Computed values

Calculations on Ta2Sn2S7Se in P3m1 with rVV10 yield a lowest zone-center optical phonon frequency (negative if imaginary) of 17.84 cm^-1.
Calculations on ilmenite-type ZnGeO3 with HSE06 yield a computed electronic band gap of 4.37 eV.
Calculations on GaAlTe3 in Cmc2_1, no. 36 with HSE06+D3(BJ) yield a bulk modulus B of 39 GPa.
With PBEsol, we obtain for RbKPtH2 in R3m a G_Hill of 6.01 GPa, a Young's modulus (Voigt–Reuss–Hill average) of 15.93 GPa, an elastic tensor component C11 of 23.51 GPa, an elastic tensor component C12 of 12.90 GPa and an elastic tensor component C13 of 9.24 GPa.